{"formula": "amorphous Se73Te19Ga8", "xc": "r2SCAN+rVV10", "remark": "a learned potential made the glass", "mass density (ρ) [g/cm^3]": 4.612, "modulus of elasticity in tension [GPa]": 15.1, "mean coordination": 2.27, "average distance between bonded atoms [Å]": 2.460, "formation energy per atom (E_form) [eV per atom]": -0.0406}
{"formula": "amorphous Te86Sb14", "xc": "r2SCAN+rVV10", "remark": "a learned potential made the glass", "mass density (ρ) [g/cm^3]": 5.804}
{"formula": "Fe57Ta19P16W8 glass", "xc": "DFT (r2SCAN)", "remark": "a learned potential made the glass", "mass density (ρ) [g/cm^3]": 10.79, "mean coordination": 12.2, "average distance between bonded atoms [Å]": 2.664, "formation energy per atom (E_form) [eV per atom]": -0.0599}
{"formula": "amorphous AlO0.6N0.6", "xc": "r2SCAN+rVV10", "remark": "a learned potential made the glass", "mass density (ρ) [g/cm^3]": 3.103, "modulus of elasticity in tension [GPa]": 204, "average cation coordination number": 4.18, "average distance between bonded atoms [Å]": 1.853, "formation energy per atom (E_form) [eV per atom]": -2.23}
{"formula": "Co53B34Fe13 glass", "xc": "DFT (r2SCAN)", "remark": "a learned potential made the glass", "mass density (ρ) [g/cm^3]": 7.773, "mean coordination": 11.8, "average distance between bonded atoms [Å]": 2.334, "formation energy per atom (E_form) [eV per atom]": -0.0412}
{"formula": "amorphous Hf57La32Al11 oxide", "xc": "r2SCAN+rVV10", "remark": "a learned potential made the glass", "mass density (ρ) [g/cm^3]": 7.775, "modulus of elasticity in tension [GPa]": 121, "average cation coordination number": 6.41, "average distance between bonded atoms [Å]": 2.226, "formation energy per atom (E_form) [eV per atom]": -3.71}
{"formula": "Fe52B35Co13 glass", "xc": "DFT (r2SCAN)", "remark": "a learned potential made the glass", "mass density (ρ) [g/cm^3]": 7.178, "mean coordination": 11.8, "average distance between bonded atoms [Å]": 2.372, "formation energy per atom (E_form) [eV per atom]": -0.0413}
{"formula": "amorphous SnO2–GeO2–Ga2O3 (55.6 mol% SnO2, 33.3 mol% GeO2, 11.1 mol% Ga2O3)", "xc": "r2SCAN+rVV10", "remark": "a learned potential made the glass", "mass density (ρ) [g/cm^3]": 5.726, "modulus of elasticity in tension [GPa]": 103, "average cation coordination number": 5.29, "average distance between bonded atoms [Å]": 1.973, "formation energy per atom (E_form) [eV per atom]": -1.75}
{"formula": "amorphous Fe68B23Nb9", "xc": "DFT (r2SCAN)", "remark": "a learned potential made the glass", "mass density (ρ) [g/cm^3]": 7.413, "mean coordination": 12.1, "average distance between bonded atoms [Å]": 2.498, "formation energy per atom (E_form) [eV per atom]": 0.00139}
{"formula": "amorphous La2O3–Ta2O5–TiO2 (50.4 mol% La2O3, 17.6 mol% Ta2O5, 31.9 mol% TiO2)", "xc": "r2SCAN+rVV10", "remark": "a learned potential made the glass", "mass density (ρ) [g/cm^3]": 6.460, "modulus of elasticity in tension [GPa]": 92.3, "average cation coordination number": 6.62, "average distance between bonded atoms [Å]": 2.326, "formation energy per atom (E_form) [eV per atom]": -3.58}
{"formula": "amorphous Ta60Si22Ti18 oxide", "xc": "r2SCAN+rVV10", "remark": "a learned potential made the glass", "mass density (ρ) [g/cm^3]": 5.770, "modulus of elasticity in tension [GPa]": 79.5, "average cation coordination number": 5.05, "average distance between bonded atoms [Å]": 1.872, "formation energy per atom (E_form) [eV per atom]": -3.04}
{"formula": "amorphous Si0.7Ca0.24Al0.06O0.41N0.88", "xc": "r2SCAN+rVV10", "remark": "a learned potential made the glass", "mass density (ρ) [g/cm^3]": 2.880, "modulus of elasticity in tension [GPa]": 150, "average cation coordination number": 4.47, "average distance between bonded atoms [Å]": 1.975, "formation energy per atom (E_form) [eV per atom]": -1.80}
{"formula": "amorphous Te50Ge33Se17", "xc": "r2SCAN+rVV10", "remark": "a learned potential made the glass", "mass density (ρ) [g/cm^3]": 5.121, "modulus of elasticity in tension [GPa]": 21.0, "mean coordination": 2.69, "average distance between bonded atoms [Å]": 2.590, "formation energy per atom (E_form) [eV per atom]": -0.00920}
{"formula": "amorphous ZnO-Ga2O3-In2O3 (26.3 mol% Ga2O3 and 19.7 mol% In2O3, balance ZnO)", "xc": "r2SCAN+rVV10", "remark": "a learned potential made the glass", "mass density (ρ) [g/cm^3]": 5.828, "modulus of elasticity in tension [GPa]": 102, "average cation coordination number": 4.72, "average distance between bonded atoms [Å]": 2.007, "formation energy per atom (E_form) [eV per atom]": -1.79}
{"formula": "amorphous Sb34Ge16Se50", "xc": "r2SCAN+rVV10", "remark": "a learned potential made the glass", "mass density (ρ) [g/cm^3]": 5.149, "modulus of elasticity in tension [GPa]": 23.4, "mean coordination": 2.71, "average distance between bonded atoms [Å]": 2.601, "formation energy per atom (E_form) [eV per atom]": -0.126}
{"formula": "amorphous Co66Fe20B14", "xc": "DFT (r2SCAN)", "remark": "a learned potential made the glass", "mass density (ρ) [g/cm^3]": 8.244, "mean coordination": 12.3, "average distance between bonded atoms [Å]": 2.453, "formation energy per atom (E_form) [eV per atom]": 0.0404}
{"formula": "Co83Nb17 glass", "xc": "DFT (r2SCAN)", "remark": "a learned potential made the glass", "mass density (ρ) [g/cm^3]": 8.912, "mean coordination": 12.5, "average distance between bonded atoms [Å]": 2.584, "formation energy per atom (E_form) [eV per atom]": 0.0862}
{"formula": "amorphous Se44.7Ge24Te13.3Sb10Ga8", "xc": "a learned potential", "mass density (ρ) [g/cm^3]": 4.895, "number density n [atoms/nm³]": 33.70, "mean coordination number ⟨r⟩": 2.913}
{"formula": "amorphous Hf0.63Zr0.37O1.22N0.52", "xc": "r2SCAN+rVV10", "remark": "a learned potential made the glass", "mass density (ρ) [g/cm^3]": 8.172, "modulus of elasticity in tension [GPa]": 151, "average cation coordination number": 6.14, "average distance between bonded atoms [Å]": 2.137, "formation energy per atom (E_form) [eV per atom]": -3.05}
{"formula": "amorphous ZnO-SnO2 (45 mol% SnO2, balance ZnO)", "xc": "r2SCAN+rVV10", "remark": "a learned potential made the glass", "mass density (ρ) [g/cm^3]": 6.230, "modulus of elasticity in tension [GPa]": 110, "average cation coordination number": 5.08, "average distance between bonded atoms [Å]": 2.041, "formation energy per atom (E_form) [eV per atom]": -1.68}
{"formula": "amorphous Co60P25B15", "xc": "DFT (r2SCAN)", "remark": "a learned potential made the glass", "mass density (ρ) [g/cm^3]": 7.240, "mean coordination": 10.5, "average distance between bonded atoms [Å]": 2.368, "formation energy per atom (E_form) [eV per atom]": -0.184}
{"formula": "amorphous SiO2–MgO–Al2O3 (71.4 mol% SiO2, 20.5 mol% MgO, 8.1 mol% Al2O3)", "xc": "r2SCAN+rVV10", "remark": "a learned potential made the glass", "mass density (ρ) [g/cm^3]": 2.473, "modulus of elasticity in tension [GPa]": 81.8, "average cation coordination number": 4.15, "average distance between bonded atoms [Å]": 1.735, "formation energy per atom (E_form) [eV per atom]": -3.00}
{"formula": "amorphous Ge38As29Se33", "xc": "r2SCAN+rVV10", "remark": "a learned potential made the glass", "mass density (ρ) [g/cm^3]": 4.748, "modulus of elasticity in tension [GPa]": 33.6, "mean coordination": 3.07, "average distance between bonded atoms [Å]": 2.457, "formation energy per atom (E_form) [eV per atom]": -0.0380}
{"formula": "amorphous SnO2–ZnO–In2O3–GeO2 (49 mol% SnO2, 40.6 mol% ZnO, 4.2 mol% In2O3, 6.2 mol% GeO2)", "xc": "r2SCAN+rVV10", "remark": "a learned potential made the glass", "mass density (ρ) [g/cm^3]": 6.194, "modulus of elasticity in tension [GPa]": 108, "average cation coordination number": 5.22, "average distance between bonded atoms [Å]": 2.040, "formation energy per atom (E_form) [eV per atom]": -1.71}